## perovskite SrTiO3 with 3 Ba for Sr in 4 formula units, lowest arrangement found, (001) film at 0% biaxial strain, space group Pm, pseudocubic axes a ≤ b
DFT-LDA results
remark: not checked against measurements; for one orientation of the dopants
lattice parameter a: 3.925 Å
lattice constant b: 3.925 Å
cell length c: 3.923 Å
volume per formula unit: 60.42 Å3
average bond angle at anions shared by neighboring octahedra: 175.0 degrees
largest absolute difference between a cell angle and 90°: 0.1 degrees